With PBEsol, we obtain for the (110) surface of Hf3Au5 in P4/mmm (12.4 Å film) a surface energy per unit area of 1.45 J m-2.
Calculations on B2 RuTi with r2SCAN yield an a of 3.066 angstrom. As measured, it has a = 3.067 Å (B2).
Calculations on tetragonal Al$_4$Ba$_2$Ga$_3$Mg in P-4m2, tetragonal with HSE06 yield a density of states within about 0.4 eV of the Fermi energy of 0.225 states/eV per atom.
With PBEsol, we obtain for monoclinic Br$_4$F$_2$Rb$_2$Ta in C2/m, monoclinic a volume of 29.2 A^3/atom.
With PET-MAD-S 1.6 (machine-learned potential), we obtain for orthorhombic AgAl$_2$SiSr in Imm2, orthorhombic an incompressibility of 67 GPa.
Calculations on a freestanding sheet of tetragonal SiTeV in P4/nmm, tetragonal (number of layers: 1) with r2SCAN yield an E$_{vac}$ − E$_F$ of 4.54 eV.
With mBEEF, we obtain for a sheet of InGeS3 an E$_{vac}$ − E$_{VBM}$ of 6.10 eV.
With r2SCAN, we obtain for a freestanding sheet of HfS$_2$Se$_2$Ti an a of 3.610 angstrom, a lattice parameter b of 6.248 angstrom and a z$_{max}$ − z$_{min}$ of the atomic positions of 2.984 angstrom.
Calculations on a (111) slab of cubic Fe$_3$W in Pm-3m, cubic (6.2 Å thick film) with MACE-MPA-0 (machine-learned potential) yield a surface energy per unit area of 2.64 J m-2.
With LDA, we obtain for a P substitutional on Se (site 3 of 4) in a sheet of PtSe$_4$V (6.25% P substitution) (remark: doubtful) a conduction band minimum below the vacuum level of 4.97 eV.
Calculations on the (100) surface of BaMnN3 in Cmcm (8.3 Å film) with HSE06 yield an E$_{vac}$ − E$_F$ of 3.68 eV.
Calculations on monoclinic As$_2$BaSb in C2/m, monoclinic with r2SCAN yield an E$_f$ of -0.77 eV/atom.